DFT results

Calculations on the Ba_Hf–W_Hf complex in monoclinic HfO2 (charge -1, spin 1/2, about C1 symmetry, nucleus: W with 6 O at 1.76 to 2.11 Å, part of the defect and with the most spin) with DD-PBE0 on HSE06 geometries (remark: transition-metal guests' couplings missed their lab check; the orbital term is left out, and may be large; the isotropic part lacks core polarization) yield a b(¹⁸³W) (hyperfine tensor with A∥ = a + 2b) of -37.8 MHz.

With r²SCAN on HSE06 geometries, we obtain for W on In's site in InGaZnO4 [P2/m] (Ga and Zn ordered in rows, charge +1, spin 1, on the In site with 6 O at a mean 2.19 Å, about C2h symmetry, nucleus: W with 6 O at 2.02 to 2.13 Å, part of the defect and with the most spin) (remark: transition-metal guests' couplings missed their lab check; sensitive to the k-mesh; rough, as it's sensitive to the k-mesh; the orbital term is left out, and may be large; the isotropic part lacks core polarization; in a test radical the isotropic part was over 25% off the all-electron value) a b(¹⁸³W) (hyperfine tensor with A∥ = a + 2b) of 14.2 MHz.